Calculated properties

When Li₂NaPBr₆ [R3̄, no. 148] is calculated with PBEsol (remark: without LO-TO splitting), the highest Γ-point phonon frequency is 347 cm^-1.

We ran PBEsol on the Ca-Ag-Au-Sn compound Ca₆AgAuSn₄ [I4/mmm, no. 139] and found that its formation energy per atom is -0.64 eV per atom.

We ran r²SCAN on NiCuBi2 [P-3m1] and found that its average volume per atom is 20.3 Å³/atom.

We ran HSE06 on the lithium magnesium mercury fluoride Li₂MgHgF₆ [R3, no. 146] (+3% uniaxial strain along [0001]) and found that its theoretical Eg^dir is 5.100 eV.

When AIS [Pmn2₁, no. 31] is calculated with PBEsol (remark: without LO-TO splitting), the highest Γ-point phonon frequency is 348 cm^-1.

When Nb₂CrCN₂ [Immm, no. 71] (+3% biaxial strain in the (010) plane) is calculated with PBEsol+DMFT, the largest persistent d-electron local moment in the paramagnet is 2.376 μ_B and the largest instantaneous d-electron local moment is 2.824 μ_B.

We ran HSE06 on the Sc-Ti-Ir compound Sc₂Ti₃Ir [R3̄m, no. 166] and found that its transverse acoustic velocity vT in polycrystalline form is 2.677 km s⁻¹ and its Debye temperature ΘD from the average sound velocity is 336.3 K.

We ran PET-OMat-S (machine-learned potential) on Sn₃GeO₈ [Pmmm, no. 47] and found that its average volume per atom is 11.9 Å³/atom.

When SiGe3S4Se4 [P1] is calculated with SCAN (remark: doubtful: it includes the strain energy of another functional's geometry), the formation energy per atom is -0.40 eV per atom.

We ran PBEsol on the Ag-Al compound AgAl₅ [P1, no. 1] (on the lattice of MgAl5) and found that its mean nearest-neighbor separation is 2.838 angstrom and its mean Ag-site bond distance (CN = 12) is 2.897 angstrom.

When the rubidium potassium telluride RbKTe [P4/nmm, no. 129] is calculated with TASK, the theoretical Eg^dir is 4.464 eV.

When Ca₆STeSe₄ [C2/m, no. 12] is calculated with PET-MAD-S 1.6 (machine-learned potential), the formation energy per atom is -2.27 eV per atom.